Calculated properties

- MnTiF6 in P-1, -1% biaxial strain in the (010) plane: BLYP largest on-site spin moment 4.511 Bohr magnetons
- FeBi2PbO6 in #146, R3 order with 100% unlike pairs: DFT-PBEsol largest on-site spin moment 3.605 Bohr magnetons
- CaMn2O5 in #59, +1% uniaxial strain along [001]: AM05 largest on-site spin moment 2.421 Bohr magnetons
- SrCrO2 in P4/mmm, +2% biaxial strain in the (100) plane: SCAN largest on-site spin moment 3.109 Bohr magnetons